Simulation summary

HSE06 gives Ba2CeZrS6 [P2_1/c] a computed bandgap energy of 2.1 eV. r2SCAN predicts that MoRh6Pt2 [C2/m] has a mean Mo Bader volume of 12.2 Å3, a mean Rh Bader volume of 13.9 Å3 and a mean Pt Bader volume of 16.0 Å3. r2SCAN gives Mg2TiO4 [C2] an electron effective mass m* of 8.70 m_e. r2SCAN predicts that Ti3O [Cmmm] has a ħω_p (intraband, unscreened) of 3.67 eV, a lowest unscreened intraband plasma energy over electric-field directions of 3.02 eV, a lowest plasmon frequency of 8.38 eV, a solar absorptance of an opaque sample of 42 %, a fraction of daylight transmitted by a 10-nm-thick film of 18 % and a bandwidth of hyperbolic dispersion of 0.00 eV.